NbC (100)/KTaO3 (110) by r2SCAN+rVV10 -> minimum distance across the interface d_min 2.10 angstrom, interfacial dipole energy -0.173 eV
cubic C (111)/Bi2Te2Se (0001) by r2SCAN+rVV10 -> minimum distance across the interface d_min 2.40 angstrom
Pt (111)/Li3N (11-20), fit 3 by r2SCAN+rVV10 -> minimum distance across the interface d_min 2.10 angstrom, interfacial dipole energy 2.26 eV
NbB2 (10-11)/GeSb2Te4 (0001) by r2SCAN+rVV10 -> minimum distance across the interface d_min 2.42 angstrom, interfacial dipole energy 0.102 eV
Au (110)/CsS (011), fit 4 by r2SCAN+rVV10 -> minimum distance across the interface d_min 2.52 angstrom, interfacial dipole energy 2.74 eV
Fm-3m AcH2(110) on P4mm PbTiO3(100) by r2SCAN+rVV10 -> minimum distance across the interface d_min 1.95 angstrom, interfacial dipole energy -1.60 eV
TaSi2 (10-10)/BaB2Se6 (001) by r2SCAN+rVV10 -> minimum distance across the interface d_min 2.36 angstrom, interfacial dipole energy -1.16 eV
Fm-3m NbN(100) on Cmcm CaSO4(010) by r2SCAN+rVV10 -> minimum distance across the interface d_min 2.29 angstrom, interfacial dipole energy 0.420 eV
HoAs (100)/AlInP2 (001) [zincblende (100)] by r2SCAN+rVV10 -> minimum distance across the interface d_min 2.97 angstrom, interfacial dipole energy -0.550 eV
Al (100)/SrSe (100) by r2SCAN+rVV10 -> minimum distance across the interface d_min 2.67 angstrom, interfacial dipole energy 1.20 eV
Na (110)/CuInTe2 (110) by r2SCAN+rVV10 -> minimum distance across the interface d_min 2.99 angstrom, interfacial dipole energy -1.35 eV
Pm-3m CuAu3(110) on Ia-3 La2O3(110) by r2SCAN+rVV10 -> minimum distance across the interface d_min 1.92 angstrom, interfacial dipole energy 2.69 eV